transition-state theory on ωB97M-V//r²SCAN+rVV10 run on methyl-terminated amorphous SiO₂ with residual OH (2.8 Si-CH₃ and 1.4 OH per nm²), a model of SiOCH, reaction O-[C3H9Si]* + SiH2(NEt2)2 → O-SiH2(NEt2)* + [C3H9Si]NEt2 (SiH2(NEt2)2 = bis(diethylamino)silane) at a full inhibitor layer of (dimethylamino)trimethylsilane (bound by SiMe3(NMe2) + H* → SiC3H9* + C2H7N; 0.7 per nm²), at a gas pressure of 10 Pa, in a 1.45 nm² simulation cell (remark: not checked against measurements; an unconfirmed saddle; one patch of a glass that a learned potential made; the slab may have a lower form; with estimated vibrations) finished: log10 of the rate constant from the adsorbed state in s⁻¹ at 250 °C = -5.7